Calculated properties

Calculations on a Ga atom (bonded to 4 O; 2.83 Å from the defect) at interstitial H (charge -1; as H on metal; nearest metals Zn at 1.8 Å, In at 1.9 Å, In at 2.8 Å, Ga at 2.8 Å and In at 3.1 Å) in a-InGaZnO₄ at a low density of 5.24 g/cm³ with LAK on r²SCAN geometries (remark: such values missed their lab check; a learned potential made the glass; usually not the lowest form at this charge) yield a ⁷¹Ga quadrupolar coupling constant C_Q of 16.2 MHz.